Simulation summary

HSE06 gives interstitial H near the HfO2/In-terminated InAs(001) interface (1.8 Å into the InAs from interface 1, the upper cation-terminated (001) face of InAs against HfO2, bonded to 1 O at charge +1, bonded to 1 In at charge -1) (remark: one site in one model; one charge is only metastable; this method missed its lab check) a transition level above valence band of InAs (0/-1) of 0.37 eV, a transition level below conduction band of InAs (0/-1) of -0.13 eV, a transition level above valence band of amorphous HfO2 (0/-1) of 2.85 eV and a transition level below conduction band of amorphous HfO2 (0/-1) of 2.70 eV.